Computed values

rVV10 run on WSeTe (space group #12), 2D form, 1-layer finished: formation energy = -0.13 eV/atom
HSE06 hybrid DFT run on Ti₂CrCN₂ (space group #71) finished: density of states within about 0.4 eV of the Fermi level = 0.166 states/eV per atom, spin polarisation near the Fermi level = -38.55 %, largest spin moment on one atom = 2.457 μB
mTASK run on Pb₂MgCdSn₂Se₆ (space group #5) finished: mean electron effective mass = 0.31 m_e
r²SCANh run on K2CaSnO4 (space group P2/m), neutral K-on-Ca antisite, 32-atom cell finished: theoretical widest gap near the Fermi level = 2.967 eV, theoretical gap between filled and empty levels = 0.290 eV, net spin moment of the cell = 1 μB, largest spin moment on one atom = 0.206 μB
HISS run on Mn₃PtS₈ (space group #166), 2D form, 1-layer finished: electron affinity = 5.60 eV
PBEsol+SOC run on MgB₄ (space group #62) finished: theoretical widest gap near the Fermi level = 0.316 eV, theoretical gap between filled and empty levels = 0.316 eV
r2SCAN meta-GGA run on CuAl₄(101̄1) surface (space group #166), 9.7 Å thick film finished: density of states within about 0.2 eV of the Fermi level = 0.336 states/eV per atom
r²SCAN+D3(BJ) run on ZrS2I2 (space group P-1), sheet, 1 layer finished: formation energy = -1.25 eV/atom